| crystal | space group | system | theory | remark | result |
|---|---|---|---|---|---|
| trimolybdenum silicide (Mo3Si) | Pm-3n, #223 | gold diffusion by exchange with a vacancy, replacing molybdenum, with a molybdenum-site vacancy as its partner | r²SCAN | not checked against measurements; an upper bound; activation energies built on it missed their lab check | activation energy for migration in the [010] direction 3.32 eV; upper bound on the migration barrier for three-dimensional diffusion 3.67 eV; highest saddle-point energy for solute jumps, relative to the most stable solute–vacancy pair 1.74 eV |
| gaseous GaCl2(hmds) | - | name: (bis(trimethylsilyl)amido)dichlorogallium | ωB97M-V//ωB97X-D3(BJ) | - | Ga 4s weight in the excess-electron MO of the relaxed anion 33 %; Ga 4p weight in the excess-electron MO of the relaxed anion 28 %; Cl 3p weight in the excess-electron MO of the relaxed anion 21 %; N 2p weight in the excess-electron MO of the relaxed anion 7 %; proportion of the additional electron's orbital in the relaxed negative ion not described by the free atoms' occupied shells 6 %; r_rms (added-electron orbital, anion at its optimized geometry) 2.1 angstrom |
| rhombohedral lanthanum aluminum oxide | R-3c, #167 | phosphorus interstitial | r²SCAN | - | phosphorus Bader net charge at a total defect charge of +5 3.90 e; phosphorus Bader net charge at a total defect charge of +3 2.38 e; phosphorus Bader net charge at a total defect charge of +1 0.93 e; phosphorus Bader net charge at a total defect charge of -1 -0.40 e |
| bare Ir(111) surface | - | ordered monolayer of the phosphonic acid C11H26NO3P (R-PO(OH)2 → RPO3H* + ½ H2, R = 11-aminoundecyl), 5.24 × 10¹⁴ molecules/cm², 1 per cell | rev-vdW-DF2 | - | tail gauche bond count 0 per cell; mean number of surface anchoring bonds 2 per molecule; mean molecule–substrate oxygen–iridium bond distance 2.17 angstrom |
| clean Cu(111) surface | - | O atom (bonded to 3 Cu of the surface) of the adsorbed product of the step MoO2Cl2 → MoOCl2* + O*, adsorption density 1.14 nm⁻² | PBEsol ΔSCF on r²SCAN+rVV10 geometries | its lab check passed, but had no case like this; not fully relaxed in its magnetic state; the product may have lower forms | O 1s BE (vs. EF, one-point calibration to experiment) 529.06 eV |
| Ti–O bond cleavage in the titanium silicate cluster model TiF3–OSi(OH)3 by aqueous H2O2 with the reagent's O–O bond left intact | - | extra explicit waters: 3, etchant: 1 M, path: new group binds to the metal first | ωB97M-V/SMD//B3LYP-D4 | this method missed its lab check; the metal has fewer neighbors than in many solids, so may react far more easily than its film; the metal may hold too few waters; ωB97M-V's barriers on metals are below measured ones; forms with a further bridge, which can be much lower, were left out | gas-phase electronic energy component of the Gibbs free energy of activation at 25 °C 81.6 kJ/mol; solvation part of ΔG_act (continuum model, T = 25 °C) -45.9 kJ/mol; zero-point correction to the Gibbs free energy barrier at 25 °C -2.3 kJ/mol; thermal enthalpy contribution to the Gibbs free energy of activation at 25 °C -1.3 kJ/mol; contribution of the entropy of activation to ΔG‡ at 25 °C (−TΔS‡) 1.8 kJ/mol |
| MeCp–SiH3 bond breaking, cyclo[C(CH3)(SiH3)CHCHCHCH]* → (MeCp)* + SiH3*, on Si-terminated HfSi (210) (lattice parameters b < c < a) | - | - | rev-vdW-DF2 | not checked against measurements | reaction energy with each species adsorbed separately -0.79 eV |
| amorphous Ga-Zn oxide (Ga:Zn = 1:1) | - | O atom (neighbours Ga at 1.82 Å (which has 4 O), Ga at 1.84 Å (4 O), Zn at 2.08 Å (4 O); 2.6 Å from the defect) at an O vacancy with one H 2.5 Å away (charge -1; as H on metal; the missing O was bonded to 1 Ga and 2 Zn; the metals nearest to the vacant site are Ga at 1.6 Å, Zn at 1.7 Å, Zn at 2.2 Å, Ga at 2.9 Å and Ga at 3.3 Å) | HSE06 ΔSCF on r²SCAN geometries | not checked against measurements; a learned potential made the glass; metals trap two of the electrons; without the cell's charged background, about 0.2 eV higher per unit of positive charge | ΔEB(O 1s) with respect to the pristine-film O average -0.20 eV |
| dicobalt hexacarbonyl tert-butylacetylene adsorbed on bare GaN(10-10) | - | not dissociated, surface concentration 0.55E14 cm-2 | r²SCAN+rVV10 | not checked against measurements; at best metastable, as a reacted form is lower in r2SCAN+rVV10 | binding energy to the surface (negative if bound) -4.09 eV |
| the 180° domain wall on (11-20) in wurtzite Al0.667Mg0.167Zr0.167N | - | the armchair inversion boundary, one random arrangement of 240 sites | r²SCAN on r²SCAN+rVV10 geometries | not checked against measurements | domain wall energy 228 mJ/m²; average activation energy per unit wall area for moving a flat domain wall by one step 155 mJ/m² |
| glassy In2O3 | - | O atom (bonded to 4 In; 2.83 Å from the defect) at an O vacancy holding two H (charge +2; as one H on metal and a hydroxyl; the missing O was bonded to 4 In; nearest metals In at 2.0 Å, In at 2.3 Å, In at 2.4 Å, In at 2.9 Å and In at 4.0 Å) | HSE06 on r²SCAN geometries | such values missed their lab check; a learned potential made the glass | C_Q(¹⁷O) -2.37 MHz |
| monoclinic gallia | - | defect pair of the gallium self-interstitial and a substitutional magnesium impurity at the gallium site, charge +1, spin 1/2, on the Ga site with 6 O at a mean 2.00 Å, about C1 symmetry, nucleus: Mg with 6 O at 2.01 to 2.17 Å, part of the defect, 3.22 Å from the atom with the most spin | PBEsol on HSE06 geometries | this charge is never the stable one | atomic spin population (Voronoi partitioning) 0.001 electrons |
| Al(CH3)2 on the Al-terminated RuAl(100) surface with a precoverage of 2.5 EtCp per nm² | - | surface cell area 1.61 nm² | rev-vdW-DF2 | the layer rearranges into a higher form than its reference, and a lower one may exist; an adsorbed state may be short-lived; the search may have missed a lower arrangement of the layer | Bader net charge Q_ads 0.46 e; ΔΦ_ads 0.12 eV; wavenumber of the stiffest harmonic adsorbate mode 3024 cm⁻¹ |
| (101)-oriented α-cristobalite SiO2 with surface concentrations of 2.4 × 10¹⁴ OSi(CH3)3/cm² and 2.4 × 10¹⁴ OH/cm² | - | surface C atom (bonded to 3 H, and to C of the adsorbate; 0.1 Å below the adsorbate-free surface's top heavy atom) beside reacted COS (turned into C2H3OS (with CH3 from the slab, on Si)), adsorption density 0.61 nm⁻² | PBEsol ΔSCF on r²SCAN+rVV10 geometries | its lab check passed, but had no case like this; one of several forms of this termination; other products may be lower | C 1s core-level binding energy (CLBE, from the surface's pre-adsorption vacuum level, aligned to one measured peak) 289.96 eV |
| a-InZnO (In:Zn = 1:5) | - | In atom (bonded to 6 O; 3.31 Å from the defect) at an O vacancy holding two H (charge +2; as one H on metal and a hydroxyl; the missing O was bonded to 2 In and 2 Zn; nearest metals Zn at 1.9 Å, Zn at 1.9 Å, In at 2.6 Å, In at 2.9 Å and Zn at 3.3 Å) | LAK on r²SCAN geometries | such values missed their lab check, which had only other elements; a learned potential made the glass | ¹¹⁵In nuclear quadrupole coupling constant (C_Q) -273 MHz |
| diplatinum silicide (Pt2Si) | I4/mmm, #139 | free-standing 0.77 nm diameter [001] nanowire, 18-atom Pt12Si6 repeat unit, axial transport at 300 K | RPBE on rescaled r²SCAN geometries | not checked against measurements; run without spin, though it may be magnetic | ballistic Landauer conductance at μ − EF = -0.2 eV 0.240 G₀; ballistic Landauer conductance at μ − EF = -0.1 eV 1.79 G₀; ballistic Landauer conductance at μ − EF = +0.1 eV 2.78 G₀; ballistic Landauer conductance at μ − EF = +0.2 eV 1.66 G₀ |
| H-terminated Si(100)-(2×1) with one H per dimer atom | - | reaction Si-H* + WCl5 → Si-WCl4* + HCl (ligand exchange on a hydrogen-ended surface), 1.18 nm² supercell | transition-state theory on HSE06-D3(BJ)//r²SCAN+rVV10 with a ωB97M-V cluster correction | not checked against measurements | decadic logarithm of the unimolecular rate constant (s⁻¹) for reaction of the adsorbed complex at 300 °C 3.4; decadic logarithm of the unimolecular rate constant (s⁻¹) for reaction of the adsorbed complex at 400 °C 4.9 |
| monoclinic hafnium dioxide | - | defect pair of a substitutional yttrium impurity at the hafnium site and a substitutional carbon impurity at the oxygen site, charge 0, spin 1/2, on the O site with 3 Hf at a mean 2.08 Å, about C1 symmetry, nucleus: C with 1 O at 1.47 Å, 2 Hf at 2.14 to 2.23 Å and 1 Y at 2.83 Å, part of the defect and with the most spin | HSE06 | - | smallest-magnitude principal value of the ¹³C hyperfine tensor 11.1 MHz; intermediate-magnitude principal value of the ¹³C hyperfine tensor 17.2 MHz; largest-magnitude principal value of the ¹³C hyperfine tensor 208 MHz; core polarisation term of the ¹³C isotropic HFCC -73.3 MHz |
| F at a (20-21)[1-210] STGB in hcp Ru | - | replacing Ru, 4.18 solute atoms per nm² | LAK + Landauer transport | the same calculation in r2SCAN missed its lab check on pure metals' clean boundaries; the solute changed the boundary's structure; may not be converged | ΔRA relative to the clean boundary 0.273 fΩ m²; resistance–area product (RA) 0.740 fΩ m²; mean electron reflectivity 52.7 %; ballistic Landauer conductance per unit area 0.7120 ×10¹⁵ S/m² |
| InGaZnO4 with an amorphous structure | - | one Ar atom, at one cell's bottleneck, in a ring of 3 Ga, 2 In and 5 O atoms, centred 1.79 Å from the nearest atom of the undisturbed glass, closest contact Ar to O 2.47 Å | rev-vdW-DF2 on r²SCAN+rVV10 geometries | not checked against measurements; a learned potential made the glass; bonds of the glass change; a lower path may be missing | gas permeation barrier, taken as the maximum insertion energy along the easiest path through the glass with respect to the free gas 4.54 eV; percolation barrier for diffusion through the glass, measured from the deepest site 3.94 eV |
| silylation channel of the gas-phase SiH2I2 + SiHCl3 reaction leading to SiH2ISiCl3 + HI | - | - | CCSD(T)//ωB97X-D3(BJ) | not checked against measurements | ΔH_rxn at 298 K 74.4 kJ/mol |
| HfO2 in the tetragonal P42/nmc structure with Ho replacing 12.5% of the cations, charge-balanced by vacancies on 3.12% of the O sites | - | fully relaxed, single Hf28Ho4O62 SQS | r²SCAN+rVV10 | the tetragonal cell is distorted, and is tetragonal only on average | effective coordination number of Ho 7.8; average bond length of Ho 2.334 angstrom; effective coordination number of Hf 6.7; average bond length of Hf 2.135 angstrom; effective coordination number of O 3.5; average bond length of O 2.154 angstrom |
| W(110)-(2×1) with 0.5 ML of O in threefold hollow sites | - | C atom (in CH2O; bonded to H and O, and to W of the surface) of reacted HCOOH (split into CH2O (on W) and O (on W)), adsorption density 0.88 nm⁻² | RPBE ΔSCF on r²SCAN+rVV10 geometries | its lab check passed, but had no case like this; other products may be lower | C 1s BE (vs. EF, one-point calibration to experiment) 284.31 eV |
| a-In–Ga–Zn–O with cation ratio In:Ga:Zn = 10:1:1 | - | O atom (neighbours In at 2.08 Å (which has 5 O), In at 2.18 Å (5 O), In at 2.25 Å (4 O), In at 2.37 Å (5 O); 2.96 Å from the defect) at an O vacancy holding one H (charge +1; as H on metal; the missing O was bonded to 2 In and 1 Ga; nearest metals In at 1.8 Å, In at 2.2 Å, Ga at 2.8 Å, In at 3.2 Å and In at 3.6 Å) | LAK ΔSCF on r²SCAN geometries | not checked against measurements; a learned potential made the glass; without the cell's charged background, about 0.2 eV higher per unit of positive charge | ΔEB(O 1s) with respect to the pristine-film O average 0.20 eV |
| dissociation of adsorbed CH3N(CH3)CH2C(CH2)O into adsorbed CH3N(CH3)CHC(CH2)O and H on Ni/Si-terminated NiSi(010) (b < a < c setting) | - | - | rev-vdW-DF2 | not checked against measurements | reaction energy with each species adsorbed separately -0.56 eV |
| bare AlN (10-10) substrate | - | C atom (bonded to 2 C and F) of intact adsorbed hexafluorobutadiene, adsorption density 1.08 nm⁻² | HSE06 ΔSCF on r²SCAN+rVV10 geometries | its lab check passed, but had no case like this; at best metastable, as a reacted form is lower; less sure, as electrons probably drifted into a level that the hole pulls down | C 1s core-level binding energy (CLBE, from the surface's pre-adsorption vacuum level, aligned to one measured peak) 292.48 eV |
| sinoite (disilicon dinitride oxide) | - | defect pair of the hydrogen interstitial and antisite nitrogen on the oxygen sublattice, most stable configuration of each charge state | HSE06 | not checked against measurements | relaxation volume in charge state 0 0.8 Å^3; strain derivative of the formation energy in charge state 0 under tensile biaxial strain in the (001) plane -38 meV/%; strain derivative of the defect formation energy under uniaxial tension along [100], charge state 0 -39 meV/% |
| the aqueous cleavage of the Ge-O bond of Ge(OH)F2-OSiH3 (a cluster model of SiGe's oxide) by F⁻ | - | 3 further explicit waters, etchant at 1 mol/L, associative path | r²SCAN-D4/SMD//B3LYP-D4 | this method missed its lab check | largest free energy barrier at 25 °C measured from the reactants or any preceding minimum 25.7 kJ/mol; decadic logarithm of the Eyring–Polanyi rate per bond in s⁻¹ at 25 °C with etchant at 1 mol dm⁻³ 8.3 |
| sublimation In2(C4H7O3)2(Me)4(s) → In2(C4H7O3)2(Me)4(g) (C4H7O3 has SMILES COC(=O)C(C)[O-]) | - | molecular crystal, space group P1, 1 formula unit per primitive cell | rev-vdW-DF2 | this method missed its lab check on differences between like compounds; probably too high, as the crystal has no thermal expansion or disorder; a very soft mode may overstate the entropy and pressure | molar entropy of sublimation at T = 298 K and p = 1 bar 288 J/(mol K) |
| Hf0.5Zr0.5O2 in the tetragonal P42/nmc structure with Tm replacing 6.25% of the cations, charge-balanced by vacancies on 1.56% of the O sites | - | fully relaxed, single Hf15Zr15Tm2O63 SQS | HSE06 | the same calculation in r2SCAN+rVV10 missed its lab check | mean static dielectric constant at fixed strain 50.0; smallest principal component of the clamped static dielectric tensor 20.4; intermediate principal static dielectric constant (strain-clamped) 58.2; largest principal static εr at constant strain 71.4 |
| alpha-stannous oxide | - | defect pair of a substitutional indium impurity at the tin site and a substitutional fluorine impurity at the oxygen site, defect charge of 0 | r²SCAN | - | net atomic charge from Bader analysis for one O atom 2.2 Å from the center of the defect -1.30 e; net atomic charge from Bader analysis for one O atom 2.3 Å from the center of the defect -1.31 e; net atomic charge from Bader analysis for one O atom 2.9 Å from the center of the defect -1.31 e; average Bader charge of 2 Sn atoms 2.9 Å from the defect center 1.33 e; net atomic charge from Bader analysis for one Sn atom 3.0 Å from the center of the defect 1.33 e; average Bader charge of 2 O atoms 3.5 Å from the defect center -1.31 e |
| (100)-oriented molybdenum with 15.2 × 10¹⁴ fluorine atoms/cm² added to its bare surface | - | recoil ejection of MoF3 from the surface, kick along the outward normal to the group MoF3 as a whole with ligands that it shared with its neighbours, which has 9 Mo-Mo and 3 F-Mo bonds to the surface and whose Mo lies 1.35 Å below the highest atom, 0.79 nm² cell at 0 K | r²SCAN+rVV10 on r²SCAN geometries | the same calculation in r2SCAN missed its lab check on differences between elements' cohesive energies | energy required to fully detach neutral MoF3 without re-optimisation of either fragment 9.20 eV |